Calculated properties

1. TaC [Fm$\bar{3}$m], Bi solute, rich limits from the elemental reference phases or the onset of spontaneous vacancy formation, neglecting secondary compound phases: optB86b-vdW on r2SCAN geometries (remark: the same calculation in r2SCAN missed its lab check; may not be converged with the cell's size; this route is in doubt) Q (V_C mechanism, equilibrium, Ta-rich, from the most stable site) 6.16 eV, equilibrium E$_{a}$ for C-vacancy-assisted diffusion from the ground-state site, C-rich 7.95 eV
2. MoC [P-6m2], dissolved Cd, rich limits set by the pure elements or spontaneous vacancies, ignoring other compounds: PBEsol on r2SCAN geometries (remark: the same calculation in r2SCAN missed its lab check; this route is in doubt) Q (V_C mechanism, equilibrium, Mo-rich, from the most stable site) 7.27 eV, equilibrium E$_{a}$ for C-vacancy-assisted diffusion from the ground-state site, C-rich 8.62 eV
3. ZrC [Fm$\bar{3}$m], Cd solute, rich limits from the elemental reference phases or the onset of spontaneous vacancy formation, neglecting secondary compound phases: r²SCAN (remark: this method missed its lab check) Q (V_C mechanism, equilibrium, Zr-rich, from the most stable site) 3.27 eV, equilibrium E$_{a}$ for C-vacancy-assisted diffusion from the ground-state site, C-rich 4.73 eV